{"compound": "orthorhombic Ga₃AlSb₄", "space_group": "Pmm2", "system": "+1.5% strain along the [010] axis, no transverse cell relaxation", "method": "PBEsol", "mean distance to the nearest neighbour [Å]": 2.660, "shortest distance from Sb to its first shell of neighbours [Å]": 2.656, "longest distance from Sb to its first shell of neighbours [Å]": 2.687}
{"compound": "monoclinic HfO2", "space_group": "P21/c", "system": "+2% biaxial strain in the (001) plane, other dimensions held", "method": "PBE", "mean distance to the nearest neighbour [Å]": 2.115, "shortest distance from O to its first shell of neighbours [Å]": 2.082, "longest distance from O to its first shell of neighbours [Å]": 2.332}
{"compound": "rhombohedral LaLuSc₂O₆", "space_group": "R32", "system": "lattice fixed to that of LaLuIn₂O₆", "method": "PBEsol", "mean distance to the nearest neighbour [Å]": 2.152, "mean distance from the Sc site to its 6 nearest neighbours [Å]": 2.130}
{"compound": "rhombohedral CdZnSn₂O₆", "space_group": "R3", "system": "lattice fixed to that of CdZnGe₂O₆", "method": "r2SCAN", "mean distance to the nearest neighbour [Å]": 1.975, "mean distance from the Sn site to its 6 nearest neighbours [Å]": 2.013}
{"compound": "In4TeSe2S", "space_group": "Fmm2", "system": "-4.5% biaxial strain in the (001) plane, other dimensions held", "method": "LDA", "mean distance to the nearest neighbour [Å]": 2.709, "shortest distance from Te to its first shell of neighbours [Å]": 2.769, "longest distance from Te to its first shell of neighbours [Å]": 2.769}
{"compound": "rhombohedral Sc₄InN₅", "space_group": "R3̄m", "system": "+1% strain along the [112̄0] axis, no transverse cell relaxation", "method": "LDA", "mean distance to the nearest neighbour [Å]": 2.227, "shortest distance from Sc to its first shell of neighbours [Å]": 2.207, "longest distance from Sc to its first shell of neighbours [Å]": 2.247}
{"compound": "SnSeS", "system": "sheet, +0.75% biaxial strain in its plane", "method": "LDA", "mean distance to the nearest neighbour [Å]": 2.607, "height between the outermost atoms [Å]": 3.195, "shortest distance from Se to its first shell of neighbours [Å]": 2.677, "longest distance from Se to its first shell of neighbours [Å]": 2.679}
{"compound": "orthorhombic RhIr₃O₈", "space_group": "Cmmm", "system": "+1.12% [001]/[010] shear strain", "method": "PBEsol", "mean distance to the nearest neighbour [Å]": 1.954, "shortest distance from Rh to its first shell of neighbours [Å]": 1.964, "longest distance from Rh to its first shell of neighbours [Å]": 1.989}
{"compound": "orthorhombic Mg₆CuSn", "space_group": "Amm2", "system": "(001)-plane biaxial strain: +3%, cell clamped out of plane", "method": "PBE", "mean distance to the nearest neighbour [Å]": 2.967, "shortest distance from Cu to its first shell of neighbours [Å]": 2.780, "longest distance from Cu to its first shell of neighbours [Å]": 3.641}
{"compound": "YAlO3", "space_group": "R32", "system": "-3% uniaxial strain along [0001], other dimensions held", "method": "PBEsol", "mean distance to the nearest neighbour [Å]": 1.987, "shortest distance from O to its first shell of neighbours [Å]": 1.951, "longest distance from O to its first shell of neighbours [Å]": 2.117}
{"compound": "monoclinic GeSn₅N₈", "space_group": "Pm", "system": "(001)-plane biaxial strain: +3%, cell clamped out of plane", "method": "PBE", "mean distance to the nearest neighbour [Å]": 2.026, "shortest distance from Ge to its first shell of neighbours [Å]": 1.880, "longest distance from Ge to its first shell of neighbours [Å]": 2.012}
{"compound": "hexagonal YAgMg", "space_group": "P6̄2m", "system": "lattice fixed to that of YAgGe", "method": "r2SCAN", "mean distance to the nearest neighbour [Å]": 2.824, "mean distance from the Mg site to its 9 nearest neighbours [Å]": 2.888}